Computed values

Q: What does ωB97X-D3(BJ) give for gaseous AlMe(OH2)⁻ (doublet, in loosely held pieces, anion of: aqua(methyl)aluminium) (remark: more diffuse functions might bind the anion more; the ion is at best metastable)?
A: The ZPE correction is 1.548 eV, the lowest harmonic frequency is 34 cm^-1 and the max. harmonic vib. freq. is 3789 cm^-1.

Q: What does ωB97X-D3(BJ) give for gaseous SnCl2⁻ (doublet, anion of: tin dichloride)?
A: The ZPE correction is 0.041 eV.

Q: What does ωB97X-D3(BJ) give for gaseous InCl3(NH3) (name: amminetrichloroindium)?
A: The ZPE correction is 1.147 eV, the lowest harmonic frequency is 81 cm^-1 and the max. harmonic vib. freq. is 3610 cm^-1.

Q: What does ωB97X-D3(BJ) give for gaseous GeH2(OH) (name: dihydrido(hydroxo)germanium)?
A: The ZPE correction is 0.757 eV, the lowest harmonic frequency is 306 cm^-1 and the max. harmonic vib. freq. is 3897 cm^-1.

Task: estimate the ωB97X-D3(BJ) result for gaseous Ru(EtCp)Et(CO)2 (name: dicarbonyl(ethyl)(ethylcyclopentadienyl)ruthenium).
Answer: ZPE correction 6.156 eV

Q: What does ωB97X-D3(BJ) give for gaseous SeF3 (name: selenium trifluoride)?
A: The ZPE correction is 0.166 eV.

Q: What does ωB97X-D3(BJ) give for gaseous Si(OH)(OtBu)2⁺ (singlet, cation of: bis(tert-butoxo)(hydroxo)silicon)?
A: The ZPE correction is 7.354 eV.

Task: estimate the ωB97X-D3(BJ) result for gaseous GeBr2 (name: dibromogermylene).
Answer: ZPE correction 0.044 eV